Simulation summary

formula, space group, case, theory, volume [Å³/atom]
CdHg4S5, R3m, -, PBE, 27
Ge5S4Se6, "P-3m1, no. 164", under biaxial strain of +3.6% in the (0001) plane, vdW-DF-C09, 21